Calculated properties

Crystal & Space group & System & Functional & Remark & Conduction band minimum below the vacuum level [eV] \\
\hline
C13H10CdFNO5(011) surface & P-1 & terminated by H over CH2, from the bulk band edges & HSE06 & - & 2.64 \\
AgRh(SO4)2(101) surface & C2/m & terminated by O over 3 O, from the bulk band edges & r2SCAN & - & 5.55 \\
NaUP3O11(100) surface & P2_1/c & terminated by 2 O over O, from the bulk band edges & HSE06 & - & 3.65 \\
Cu2CdGeTe2Se2(11-1) surface & C2 & terminated by CuSe over CuTe, from the bulk band edges & r2SCAN+rVV10 & - & 5.20 \\
CaMg2As2(10-12) surface & P-3m1 & terminated by As over Mg, from the bulk band edges & HSE06 & - & 2.80 \\
Na2Mn(SO4)2 & C2/c & (11-1) surface, ending in Na over O, O and SO2, from the bulk band edges & HSE06 & - & 0.51 \\
Ba3FeN3 & P63/m & (10-11) surface, ending in Ba over Ba and N, from the bulk band edges & HSE06 & - & 1.59 \\
DyAl3Cl12(10-10) surface & P3_112 & terminated by 2 Cl over 2 Al, 4 Cl, 2 Cl, Dy (out of DyCl2) and 4 Cl, from the bulk band edges & r2SCAN+rVV10 & 4f levels left out & 4.15 \\
CaCTeO5(010) surface & Pbca & terminated by O over Te, from the bulk band edges & HSE06 & - & 2.42 \\
Cu2CdSnSe2S2(010) surface & Fmm2 & terminated by CdSnSe2 over S, from the bulk band edges & r2SCAN & - & 5.10 \\
AgTa2F12(001) surface & P-1 & terminated by F over F and TaF, from the bulk band edges & r2SCAN+rVV10 & - & 8.12 \\
PrAl3(BO3)4(11-1) surface & C2/c & terminated by 2 O over O, Al, O and B3O2, from the bulk band edges & HSE06 & 4f levels left out & 1.51 \\